formula	symmetry	case	method	remark	result
MgHgZn3Te5	R3m	Bi substituting for Mg, 1 in 4	DFT-PBEsol	-	calculated largest gap near E<sub>F</sub> 0.421 eV; calculated energy separation between the highest filled and lowest empty states 0.000 eV
Ba2TaRuO6	Fm-3m	Nb substituting for Ta, 1 in 4	PBEsol+DMFT	-	highest long-lived on-site d-electron moment in the paramagnetic (PM) phase 0.877 Bohr magnetons; maximum short-time (τ = 0) d-shell moment 1.385 Bohr magnetons
BaHf4S8	R-3m	neutral Hf vacancy (site 2 of 2), 26-atom cell, from the pure elements	hybrid DFT (HSE06)	doubtful: it includes the strain energy of another functional's geometry	ΔE<sub>f</sub> 5.9 eV
Co<sub>3</sub>RuAg<sub>6</sub>Cu<sub>6</sub>	Pm, monoclinic	-	HSE12	-	net magnetization 0.4 μ_B/atom
PdNiAu<sub>2</sub>Sn<sub>6</sub>(010) surface	P2<sub>1</sub>/c, monoclinic	film thickness 6.4 Å	DFT-PBEsol	-	electronic density of states near the Fermi level (within about 0.2 eV) 0.422 states/eV per atom
CdAl<sub>2</sub>Te<sub>4</sub>	P-42m, tetragonal	-	hybrid DFT (HSE06)	-	calculated largest gap near E<sub>F</sub> 2.212 eV; calculated energy separation between the highest filled and lowest empty states 2.212 eV
PtPd<sub>4</sub>Bi	-	(010)-oriented slab, about 8 Å thick, orientation given in the ordered crystal's axes, with zinc in place of the outermost palladium	DFT (r2SCAN)	-	vacuum work function 4.1 eV
zinc titanium nitride (ZnTiN<sub>2</sub>)	I-42d, tetragonal	neutral vacant Zn site, 40-atom supercell	RS-DDH	-	calculated largest gap near E<sub>F</sub> 1.904 eV; calculated energy separation between the highest filled and lowest empty states 0.000 eV; total spin moment m<sub>s</sub> of the cell 2 Bohr magnetons; largest on-site spin moment 0.316 Bohr magnetons